{"compound": "TlYbS2", "space_group": "R-3m, #166", "method": "HSE06", "theoretical band gap [eV]": 1.11}
{"compound": "HfRuPtZn", "space_group": "F-43m", "method": "r2SCAN", "theoretical band gap [eV]": 0.00}
{"compound": "PtVTe2", "space_group": "P2_1/c, #14", "method": "HSE06", "theoretical band gap [eV]": 0.00}
{"compound": "Hf2TiNi2Pd2P4", "space_group": "Pm, #6", "method": "HSE06", "theoretical band gap [eV]": 0.00}